Computed values

Q: What does HSE06 give for a freestanding sheet of VZrSe4 (+1.2% in-plane biaxial strain)?
A: The largest atomic spin magnetic moment is 1.692 μB.

Q: What does PET-OMat-S (machine-learned potential) give for Pb2SiGe3 (space group Cm)?
A: The E_form is 0.2 eV atom⁻¹.

Q: What does MS2 give for monoclinic ZrSiO4 (space group P2, #3) (remark: doubtful: it includes the strain energy of another functional's geometry)?
A: The E_form is -3.1 eV atom⁻¹.
In experiments on ZrSiO4 (zircon, I41/amd), the formation enthalpy is -2033.4 kJ/mol, or -3.5125 eV/atom.

Task: estimate the HSEsol result for a freestanding sheet of VSSe (lattice fixed to that of MoSSe).
Answer: magnetic moment 0.3 μB per atom